{"compound": "F on O's site in amorphous InGaZnO4 (cooled at 270 K/ps)", "system": "at an O site originally bonded to Zn at 1.93 Å, In at 2.06 Å, In at 2.13 Å", "method": "HSE", "remark": "a learned potential made the glass; not checked against measurements; one site in one model", "(−/+) transition level below the conduction band [eV]": -1.08}
{"compound": "F occupying the oxygen site in amorphous 3:1:1 In-Ga-Zn oxide", "system": "O site with Ga–O = 1.83 Å and In–O = 2.07, 2.20 Å before defect formation", "method": "r²SCAN", "remark": "a learned potential made the glass; not checked against measurements; one site in one model; includes a lasting rearrangement of the glass", "(−/+) transition level below the conduction band [eV]": -1.48}
{"compound": "one F atom replacing one O atom in amorphous Ga-Zn oxide (Ga:Zn atomic ratio 2:1)", "system": "on a threefold-coordinated O site with Ga (1.80, 1.84 Å) and Zn (2.13 Å) neighbors in the pristine host", "method": "HISS", "remark": "a learned potential made the glass; not checked against measurements; one site in one model; the ion has left its site, so it's more like an interstitial near a neutral vacancy", "(−/+) transition level below the conduction band [eV]": 0.16}
{"compound": "F on O's site in amorphous In-Ga-Zn oxide (In:Ga:Zn = 1:4:1)", "system": "at an O site originally bonded to Ga at 1.81 Å, Ga at 1.87 Å, Zn at 1.94 Å", "method": "r²SCAN", "remark": "a learned potential made the glass; not checked against measurements; one site in one model", "(−/+) transition level below the conduction band [eV]": -0.76}
{"compound": "N on O's site in amorphous In-Ga oxide (In:Ga = 1:1)", "system": "at an O site originally bonded to Ga at 1.82 Å, In at 2.03 Å, Ga at 2.11 Å", "method": "DD-PBE0", "remark": "a learned potential made the glass; not checked against measurements, and a related check on crystals missed; one site in one model; includes a lasting rearrangement of the glass", "(−/+) transition level below the conduction band [eV]": 1.16, "(−/+) transition level above the valence band [eV]": 2.55}
{"compound": "O_i in a-In-Ga-Zn-O (In:Ga:Zn = 10:1:1)", "system": "site geometry at q = 0: peroxide, O(1)–In 2.28, 2.28 Å, O(2)–Ga 1.92 Å, O(2)–In 2.23, 2.60 Å", "method": "HSE", "remark": "a learned potential made the glass; not checked against measurements, and a related check on crystals missed; the RPA puts such levels lower in energy; one site in one model; includes a lasting rearrangement of the glass", "(2−/0) transition level below the conduction band [eV]": 0.62}
{"compound": "N occupying the oxygen site in amorphous 1:2:1 In-Ga-Zn oxide", "system": "site average", "method": "HSE", "remark": "a learned potential made the glass; not checked against measurements, and a related check on crystals missed; the RPA puts such levels lower in energy", "(−/+) transition level below the conduction band [eV]": 0.98}
{"compound": "interstitial O in non-crystalline In-Zn oxide of metal ratio In:Zn = 2:1", "system": "site relaxing to a peroxide at q = 0, d(O–In) = 2.20, 2.26 Å on the first O and 2.18, 2.26, 2.31 Å on the second", "method": "HSE", "remark": "a learned potential made the glass; not checked against measurements, and a related check on crystals missed; the RPA puts such levels lower in energy; one site in one model", "(2−/0) transition level below the conduction band [eV]": 0.31}
{"compound": "interstitial O2 in a-In2O3", "system": "next to a cavity, relaxed structure at charge 0: triplet O2 bound to In through one O at 2.50 Å, second O not metal-bound", "method": "r²SCAN", "remark": "a learned potential made the glass; not checked against measurements, and a related check on crystals missed; one site in one model", "(−/0) acceptor level below the conduction band [eV]": 1.05}
{"compound": "interstitial H in non-crystalline Ga-Zn oxide of metal ratio Ga:Zn = 1:2", "system": "156-atom supercell, sample 4", "method": "r²SCAN", "remark": "a learned potential made the glass; not checked against measurements; the RPA puts such levels lower in energy", "level depth E_C − ε(+1/-1) with each charge at its own most stable site (charge -1 limited to the hydride form) [eV]": -0.70, "energy separation E_C − E_T for the +1/-1 transition between the lowest-energy sites of the two charge states [eV]": -0.70}
{"compound": "N occupying the oxygen site in amorphous 1:3:2 In-Ga-Zn oxide", "system": "O site with Ga–O = 1.85 Å and In–O = 2.09, 2.09 Å before defect formation", "method": "r²SCAN", "remark": "a learned potential made the glass; not checked against measurements, and a related check on crystals missed; a single hole may be bound too weakly; one site in one model", "(0/+) donor level below the conduction band [eV]": 0.51, "(−/0) acceptor level below the conduction band [eV]": 0.46, "(0/+) donor level above the valence band [eV]": 1.26, "(−/0) acceptor level above the valence band [eV]": 1.31}
{"compound": "one F atom replacing one O atom in amorphous In-Ga oxide (In:Ga atomic ratio 3:1)", "system": "on O site, pre-defect bond distances 1.95 Å to Ga and 2.14/2.26/2.45 Å to In", "method": "DD-PBE0", "remark": "a learned potential made the glass; not checked against measurements; one site in one model; includes a lasting rearrangement of the glass", "(−/+) transition level below the conduction band [eV]": -1.36}
{"compound": "interstitial O in non-crystalline Ga-Zn oxide of metal ratio Ga:Zn = 1:5", "system": "site average", "method": "r²SCAN", "remark": "a learned potential made the glass; not checked against measurements, and a related check on crystals missed; the RPA puts such levels lower in energy", "(2−/0) transition level below the conduction band [eV]": 0.92}
{"compound": "N on O's site in amorphous In-Ga oxide (In:Ga = 2:1)", "system": "at an O site originally bonded to Ga at 1.85 Å, Ga at 1.87 Å, In at 2.30 Å", "method": "HISS", "remark": "a learned potential made the glass; not checked against measurements, and a related check on crystals missed; one site in one model; may include the glass's own relaxation", "(−/+) transition level below the conduction band [eV]": 0.97, "(−/+) transition level above the valence band [eV]": 2.34}
{"compound": "N occupying the oxygen site in amorphous 2:1:2 In-Ga-Zn oxide", "system": "O site with Zn–O = 1.97 Å and In–O = 2.04, 2.09 Å before defect formation", "method": "HISS", "remark": "a learned potential made the glass; not checked against measurements, and a related check on crystals missed; one site in one model", "(−/+) transition level below the conduction band [eV]": 0.85, "(−/+) transition level above the valence band [eV]": 2.47}
{"compound": "Cl on O's site in amorphous In-Zn oxide (In:Zn = 5:1)", "system": "at an O site originally bonded to In at 2.04 Å, In at 2.07 Å, In at 2.11 Å", "method": "HSE", "remark": "a learned potential made the glass; not checked against measurements; one site in one model", "(−/+) transition level below the conduction band [eV]": -1.76}
{"compound": "O_i in a-In-Ga-Zn-O (In:Ga:Zn = 4:1:1)", "system": "site geometry at q = 0: peroxide, O(1)–In 2.16, 2.18 Å, O(2)–Zn 2.07 Å, O(2)–In 2.32, 2.40 Å", "method": "r²SCAN", "remark": "a learned potential made the glass; not checked against measurements, and a related check on crystals missed; a single hole may be bound too weakly; one site in one model", "(−/0) acceptor level below the conduction band [eV]": 0.56, "(2−/−) double acceptor level below the conduction band [eV]": 1.02, "(−/0) acceptor level above the valence band [eV]": 0.78, "(2−/−) double acceptor level above the valence band [eV]": 0.32}
{"compound": "N on O's site in amorphous Ga-Zn oxide (Ga:Zn = 5:1)", "system": "at an O site originally bonded to Ga at 1.85 Å, Ga at 1.85 Å, Ga at 1.89 Å", "method": "HISS", "remark": "a learned potential made the glass; not checked against measurements, and a related check on crystals missed; one site in one model", "(−/+) transition level below the conduction band [eV]": 1.54, "(−/+) transition level above the valence band [eV]": 2.90}
{"compound": "N occupying the oxygen site in amorphous 2:2:1 In-Ga-Zn oxide", "system": "on a threefold-coordinated O site with Ga (1.85, 1.86 Å) and In (2.25 Å) neighbors in the pristine host", "method": "HSE", "remark": "a learned potential made the glass; not checked against measurements, and a related check on crystals missed; the RPA puts such levels lower in energy; one site in one model", "(−/+) transition level below the conduction band [eV]": 0.86}
{"compound": "F occupying the oxygen site in amorphous 5:1:6 In-Ga-Zn oxide", "system": "host O site with In/Zn/In/Zn neighbours originally at 2.03/2.05/2.09/2.44 Å", "method": "HSE", "remark": "a learned potential made the glass; not checked against measurements; one site in one model; in a larger cell the conduction band may take its electrons", "(−/+) transition level below the conduction band [eV]": -0.96}
{"compound": "self-trapped-hole peroxide state (q = +2) in a-In-Ga-Zn-O with In:Ga:Zn = 4:2:3", "system": "within a few Å of an O atom contributing to the VBM, initially fourfold coordinated by In (2.10, 2.11, 2.17 Å) and Zn (2.34 Å)", "method": "DD-PBE0", "remark": "a learned potential made the glass; not checked against measurements, and a related check on crystals missed; one site in one model", "(0/2+) transition level below the conduction band [eV]": 1.90, "(0/2+) transition level above the valence band [eV]": 1.32}
{"compound": "interstitial O in non-crystalline Ga-Zn oxide of metal ratio Ga:Zn = 1:1", "system": "site forming a peroxide O–O dimer in charge state 0, first O bound to Zn (1.96 Å) and Zn (1.98 Å), second to Ga (1.91 Å) and Zn (2.17 Å)", "method": "DD-PBE0", "remark": "a learned potential made the glass; not checked against measurements, and a related check on crystals missed; one site in one model", "(2−/0) transition level below the conduction band [eV]": 1.83, "(2−/0) transition level above the valence band [eV]": 2.60}
{"compound": "N on O's site in amorphous In-Ga oxide (In:Ga = 1:2)", "system": "mean over sites", "method": "HSE", "remark": "a learned potential made the glass; not checked against measurements, and a related check on crystals missed; a single hole may be bound too weakly", "(0/+) donor level below the conduction band [eV]": 0.94, "(−/0) acceptor level below the conduction band [eV]": 1.15, "(0/+) donor level above the valence band [eV]": 1.98, "(−/0) acceptor level above the valence band [eV]": 1.76}
{"compound": "an O vacancy in amorphous In-Ga-Zn oxide (In:Ga:Zn = 1:1:2)", "system": "162-atom sample no. 7", "method": "HSE", "remark": "a learned potential made the glass; not checked against measurements; the RPA puts such levels lower in energy", "energy separation E_C − E_T for the +2/0 transition between the lowest-energy sites of the two charge states [eV]": -0.10}